First-principles data

Crystal; Case; Functional; Remark; Polar emission angle of HfBrO(OH) on clearing the surface [°]; Translational kinetic energy of HfBrO(OH) parallel to the surface at the moment of escape [eV]; Kinetic part of the HfBrO(OH) rovibrational energy at escape [eV]; Substrate kinetic energy as HfBrO(OH) escapes from the surface [eV]; Maximum substrate atom displacement at the moment of HfBrO(OH) escape [Å]
amorphous HfO2 (6.7 OH per nm²) after substitution of Br for OH at 3.3 per nm²; recoil ejection of Hf from the surface, 0 K, 1.19 nm² cell, one trajectory: Hf kicked outward along the normal with 22.43 eV, 5 Hf-O and 2 Hf-Br bonds to the surface, 3.55 Å below the topmost atom; r2SCAN molecular dynamics; "may be off, as the trajectory didn't conserve energy well; a learned potential made the glass"; 16; 0.10; 2.62; 5.44; 2.28